Calculated properties

a single Rh adatom on Si(111), with one Cl on each top Si atom by r²SCAN+rVV10 (remark: the saddle lies beneath the surface; may depend on the cell and k-mesh) => distance to the nearest Si atom (at the easiest hop's saddle) 2.33 Å, height above the clean surface's outermost atom (at the easiest hop's saddle) -4.03 Å, magnitude of its Hirshfeld spin moment (at the easiest hop's saddle) 0.00 μB